At the DFT (r2SCAN) level, Ag substituting for Cu at the (112)[1-10] symmetric tilt grain boundary in θ-CuAl2 (substituting for Cu 0.2 Å from the boundary plane, one solute atom per 0.83 nm²) (remark: not checked against measurements) shows a solute binding energy relative to a substitutional site in bulk CuAl₂, negative if bound of -0.26 eV.